[Boltzmann equation in PET-OMat, on a structure that the potential relaxed and DFT didn't] HgFe2O4 (Fd-3m, cubic), temperature: 300 (remark: without scattering by spins): mean lattice thermal conductivity at 300 K by the Boltzmann equation in a learned potential = 3.27 W/(m K), lattice thermal conductivity in its best direction at 300 K by the Boltzmann equation in a learned potential = 3.27 W/(m K), lattice thermal conductivity in its worst direction at 300 K by the Boltzmann equation in a learned potential = 3.27 W/(m K), ratio of the best direction's lattice thermal conductivity to the worst's at 300 K by the Boltzmann equation in a learned potential = 1.00, mean lattice thermal conductivity with one isotope of each element at 300 K by the Boltzmann equation in a learned potential = 3.31 W/(m K), lattice thermal conductivity along a at 300 K by the Boltzmann equation in a learned potential = 3.27 W/(m K)
[r2SCAN+rVV10] CuIn4 (Im-3m, cubic): magnetic moment = 0.0 μB per atom